Simulation summary

ZrCoGe$_2$Si$_2$ (R3m); DFT-PBE; DOS near E$_F$ (about ±0.2 eV): 0.301 states/eV per atom
B$_3$NAsSb (P3m1); DFT-PBEsol; DOS near E$_F$ (about ±0.2 eV): 0.136 states/eV per atom
Au$_3$Ag$_3$Sn$_2$ (Pmm2), uniaxial [010] strain of +1.6%; DFT-PBEsol (remark: doubtful); DOS near E$_F$ (about ±0.2 eV): 0.305 states/eV per atom
hcp Ag, (0001) biaxial strain, ε$_∥$ = -3.6%, ε$_⊥$ = 0; DFT-r2SCAN; DOS near E$_F$ (about ±0.2 eV): 0.266 states/eV per atom; mean Fermi speed: 14.20 10⁵ m/s; average in-plane normal stress (+ tensile, − compressive): -11.33 GPa
Ni$_2$CuAl$_3$ (P4mm), ε = +2.4% along [001], all other strain components zero; DFT-PBEsol; DOS near E$_F$ (about ±0.2 eV): 0.350 states/eV per atom; energy relative to the unstrained structure: 4.441 meV atom⁻¹; uniaxial stress σ (positive in tension): 4.890 GPa
BaWF$_6$ (Fm-3m); DFT-PBE; DOS near E$_F$ (about ±0.2 eV): 1.799 states/eV per atom
Bi$_3$AlN$_4$ (P-43m), in the unit cell of Y$_3$AlN$_4$; DFT-PBEsol; DOS near E$_F$ (about ±0.2 eV): 0.426 states/eV per atom
InAg$_3$O$_2$ (R-3m), P = 7.5 GPa; DFT (LDA); DOS near E$_F$ (about ±0.2 eV): 0.190 states/eV per atom
Nb$_3$AlN$_4$ (P-6m2); DFT-r2SCAN; DOS near E$_F$ (about ±0.2 eV): 0.031 states/eV per atom
MoReS$_4$, nanosheet, biaxially strained in plane by +0.8%; optB88-vdW; DOS near E$_F$ (about ±0.2 eV): 0.586 states/eV per atom
RuNiSi$_2$ (P4/mmm); PW91; DOS near E$_F$ (about ±0.2 eV): 0.341 states/eV per atom; mean Fermi speed: 4.798 10⁵ m/s
TaNbAsP (Imm2), (100) plane strained biaxially by -1.6%; DFT-PBE (remark: doubtful: the k-mesh, or the interpolation on it, may be too coarse); DOS near E$_F$ (about ±0.2 eV): 0.140 states/eV per atom